Within r2SCAN+rVV10, Sr3GeP4 in #62 is found to have an electron effective mass of 0.42 m₀. pyrochlore Eu2Hf2O7 was studied in DFT-r2SCAN, where its electron effective mass equals 8.10 m₀. Ba(N3)Br in #11 was studied in DFT-r2SCAN, where its electron effective mass equals 0.98 m₀. Li2Ni5O10 in #12 was studied in r2SCAN+U, where its electron effective mass equals 2.40 m₀. Sn2SiS4 in #11 was studied in r2SCAN+rVV10, where its electron effective mass equals 0.43 m₀. Within r2SCAN+rVV10, C14H13NO5 in #2 is found to have an electron effective mass of 14.00 m₀. ScInTeO6 in #149 was studied in DFT-r2SCAN, where its electron effective mass equals 0.45 m₀. Within DFT-r2SCAN, Ra2LuNpO6 in #225 is found to have an electron effective mass of 28.00 m₀. Within r2SCAN+rVV10, Rb3Ca2USe6 in C2/m is found to have an electron effective mass of 7.00 m₀. cubic ZrV2O7 in #205 was studied in DFT-r2SCAN, where its electron effective mass equals 0.99 m₀. Cs2Rb2HgSb2 in #166 was studied in r2SCAN+rVV10, where its electron effective mass equals 0.30 m₀. Within r2SCAN+U, Mg4W2O9 in #15 is found to have an electron effective mass of 5.40 m₀. Within r2SCAN+rVV10, AuS2Br2 in #2 is found to have an electron effective mass of 1.00 m₀. KTl5Cl6 in #12 was studied in r2SCAN+rVV10, where its electron effective mass equals 0.44 m₀. C11H8N4O7 in #2 was studied in r2SCAN+rVV10, where its electron effective mass equals 8.50 m₀. Within DFT-r2SCAN, LiZrRhGe in #216 is found to have an electron effective mass of 2.70 m₀.